compound & space group & case & method & remark & result & lab value \\
\hline
RbErO$_2$(11$\bar{2}$0) surface & R$\bar{3}$m & 3.4 Å film & r²SCAN & doubtful: the cell isn't fully relaxed & maximum site-projected spin moment 2.925 Bohr magnetons & - \\
RbFeO$_6$I(11$\bar{2}$0) surface & P312 & 5.0 Å film & GGA-PBEsol & - & γ$_{surf}$ 0.72 J m⁻² & - \\
RbHgSbSe$_3$ & P2$_1$/c & - & HSE & - & calculated direct band gap 2.236 eV & - \\
RuSb(010) surface & Pnma & 9.5 Å film & r²SCAN & - & calculated electronic band gap 0.00 eV & bulk RuSb (Pnma): band gap 0 eV (a metal, no gap) \\
MgTiCu$_4$In$_2$ & P4/mmm & V$_{In}^{0}$ (site 1 of 2), 32-atom cell & HSE & - & DOS within ~0.4 eV of E$_F$ 0.306 states/eV per atom & - \\
chromium dibromide(001) surface & P4$_2$/mnm & 3.7 Å film & r²SCAN+SOC & - & CBM depth below vacuum 5.08 eV & - \\
SrAu$_3$(11$\bar{2}$0) surface & R$\bar{3}$m & 11.7 Å film & WC & doubtful: it includes the strain energy of another functional's geometry & γ$_{surf}$ 0.85 J m⁻² & - \\
BaIrAs2 & Cmcm & - & GGA-PBEsol & - & DOS within ~0.2 eV of E$_F$ 0.448 states/eV per atom & - \\